We ran r2SCAN meta-GGA on delta-Al$_{3}$Ni$_{2}$ and found that its density of states within about 0.4 eV of the Fermi energy is 0.261 states/eV per atom.

We ran HSE06 hybrid DFT on substitutional cadmium on the palladium site in PdTl$_{2}$ in I4/mcm, No. 140 (1 in every 8 substituted) and found that its density of states within about 0.4 eV of the Fermi energy is 0.369 states/eV per atom.

When α-Sn is calculated with DFT (PBEsol), the density of states within about 0.4 eV of the Fermi energy is 0.084 states/eV per atom.

When Yb$_{7}$Au$_{3}$ in P6$_{3}$mc, No. 186 is calculated with AM05, the density of states within about 0.4 eV of the Fermi energy is 0.560 states/eV per atom.

When CaNi$_{4}$B in P6/mmm, No. 191 is calculated with r2SCAN+SOC, the density of states within about 0.4 eV of the Fermi energy is 0.894 states/eV per atom.

When TaW3Mo4 in Pmmm is calculated with rev-vdW-DF2, the density of states within about 0.4 eV of the Fermi energy is 0.478 states/eV per atom.

We ran BEEF-vdW on substitutional nitrogen on the oxygen site in Cs$_{3}$PtO$_{4}$ in I4/mmm, No. 139 (1 in every 16 substituted) and found that its density of states within about 0.4 eV of the Fermi energy is 0.905 states/eV per atom.

When a neutral vacancy on the cobalt sublattice in Fe$_{3}$CoPd$_{4}$ in C2/m, No. 12 (simulation box of 32 atoms) is calculated with r2SCAN meta-GGA, the density of states within about 0.4 eV of the Fermi energy is 0.598 states/eV per atom, the spin polarization near the Fermi level is -57.30 %, the total magnetic moment per cell is 49.95 μ_B and the maximum spin magnetic moment on a single atom is 3.387 μ_B.

We ran DFT (PBEsol) on substitutional cerium on the titanium site (12-fold site) in Ti$_{5}$Se$_{4}$ in I4/m, No. 87 (1 in every 15 substituted) and found that its density of states within about 0.4 eV of the Fermi energy is 0.751 states/eV per atom.

When UReB$_{3}$ in P6$_{3}$/mmc, No. 194 is calculated with rMS-RPBEl, the density of states within about 0.4 eV of the Fermi energy is 0.747 states/eV per atom.

We ran AM05 on VFeP in Pnma, No. 62 and found that its density of states within about 0.4 eV of the Fermi energy is 0.788 states/eV per atom.

We ran BEEF-vdW on Ba2Bi in I4/mmm and found that its density of states within about 0.4 eV of the Fermi energy is 0.594 states/eV per atom.

When Cd substituting for Cu (next to 8 Al and 3 Ni) in Ni2Cu4Al9 in P-3m1 (1 in 12) is calculated with DFT (PBEsol), the density of states within about 0.4 eV of the Fermi energy is 0.239 states/eV per atom.

We ran DFT (PBEsol) on substitutional silicon on the germanium site (site 2 of 3) in Sr$_{2}$Pd$_{3}$InGe$_{4}$ in C222, No. 21 (1 in every 12 substituted) and found that its density of states within about 0.4 eV of the Fermi energy is 0.417 states/eV per atom.

We ran r2SCAN meta-GGA on Y substituting for Hf in HfCrPt6 in P4/mmm (1 in 4) and found that its density of states within about 0.4 eV of the Fermi energy is 0.846 states/eV per atom, its spin polarization near the Fermi level is 41.95 %, its total magnetic moment per cell is 12.39 μ_B and its maximum spin magnetic moment on a single atom is 3.360 μ_B.

When MoMnFeGa in F$\bar{4}$3m, No. 216 is calculated with rMS-RPBEl, the density of states within about 0.4 eV of the Fermi energy is 0.381 states/eV per atom.

When substitutional hafnium on the gadolinium site in MgGdAg in P31m, No. 157 (1 in every 9 substituted) is calculated with DFT (PBEsol) (remark: not the ground state), the density of states within about 0.4 eV of the Fermi energy is 1.419 states/eV per atom, the spin polarization near the Fermi level is -38.02 %, the total magnetic moment per cell is 58.51 μ_B and the maximum spin magnetic moment on a single atom is 7.072 μ_B.

When HfTi7N8 in C2/m is calculated with HSEsol, the density of states within about 0.4 eV of the Fermi energy is 0.325 states/eV per atom.

We ran r2SCAN+D3(BJ) on a neutral S vacancy (next to 3 Pt) in IrPt2S6 in C2/m (27-atom cell) and found that its density of states within about 0.4 eV of the Fermi energy is 0.385 states/eV per atom.

We ran r2SCAN+D3(BJ)-ATM on a neutral calcium self-interstitial in CaPd$_{2}$Ga$_{3}$ in P6/mmm, No. 191 (simulation box of 36 atoms) and found that its density of states within about 0.4 eV of the Fermi energy is 0.393 states/eV per atom.

We ran DFT (PBEsol) on substitutional nickel on the cobalt site (site 3 of 3) in Fe$_{2}$Co$_{3}$Pd in P3m1, No. 156 (x_Ni = 8.33%) (remark: doubtful) and found that its density of states within about 0.4 eV of the Fermi energy is 1.228 states/eV per atom and its spin polarization near the Fermi level is -39.25 %.

We ran DFT (PBEsol) on substitutional magnesium on the silver site in SrAg$_{2}$Al$_{5}$ in Immm, No. 71 (1 in every 8 substituted) and found that its density of states within about 0.4 eV of the Fermi energy is 0.305 states/eV per atom.

We ran r2SCAN meta-GGA on MgAgSn in F$\bar{4}$3m, No. 216 and found that its density of states within about 0.4 eV of the Fermi energy is 0.328 states/eV per atom.

When TiMo$_{2}$TaS$_{8}$ in P$\bar{6}$m2, No. 187 is calculated with BEEF-vdW, the density of states within about 0.4 eV of the Fermi energy is 0.329 states/eV per atom.

We ran r2SCAN meta-GGA on LaPd4Ge2 in P42/mnm and found that its density of states within about 0.4 eV of the Fermi energy is 0.519 states/eV per atom.

We ran DFT (PBEsol) on a neutral silicon antisite on the phosphorus site in NiSiP$_{2}$ in P$\bar{4}$m2, No. 115 (simulation box of 32 atoms) and found that its density of states within about 0.4 eV of the Fermi energy is 0.387 states/eV per atom.

When VSiC2 in P3m1 is calculated with r2SCAN-L, the density of states within about 0.4 eV of the Fermi energy is 0.386 states/eV per atom.

When As substituting for Se in NpSbSe in P4/nmm (1 in 8) is calculated with DFT (PBEsol), the density of states within about 0.4 eV of the Fermi energy is 2.000 states/eV per atom, the spin polarization near the Fermi level is 88.92 %, the total magnetic moment per cell is 29.69 μ_B and the maximum spin magnetic moment on a single atom is 3.502 μ_B.

We ran r2SCAN meta-GGA on substitutional bismuth on the tin site in SnSb$_{11}$ in P3m1, No. 156 (1 in every 4 substituted) and found that its density of states within about 0.4 eV of the Fermi energy is 0.214 states/eV per atom.

When a neutral rhodium antisite on the gallium site (5-fold site) in La$_{2}$Rh$_{4}$Ga$_{3}$Al in P$\bar{4}$m2, No. 115 (simulation box of 30 atoms) is calculated with r2SCAN meta-GGA, the density of states within about 0.4 eV of the Fermi energy is 0.523 states/eV per atom.

When a neutral Zr-on-W antisite in HfZrW2C4 in C2/m (32-atom cell) is calculated with r2SCAN meta-GGA, the density of states within about 0.4 eV of the Fermi energy is 0.283 states/eV per atom.

We ran HISS on a neutral ruthenium antisite on the platinum site in Ru$_{2}$CoPtAl$_{4}$ in Cmmm, No. 65 (simulation box of 32 atoms) and found that its density of states within about 0.4 eV of the Fermi energy is 0.229 states/eV per atom, its spin polarization near the Fermi level is -12.17 %, its total magnetic moment per cell is 3.804 μ_B and its maximum spin magnetic moment on a single atom is 1.519 μ_B.